{"compound": "Cl diffusion along the Σ17 (410)[001] symmetric tilt grain boundary in fcc Cu", "method": "GGA-PBEsol", "remark": "the same calculation in r2SCAN missed its lab check; may depend on the cell's width", "diffusion activation energy along [001], including any defect formation [eV]": 1.16, "activation energy in the easiest direction minus the bulk value [eV]": -0.44, "Qgb,min − Q_bulk + E_seg [eV]": -1.79}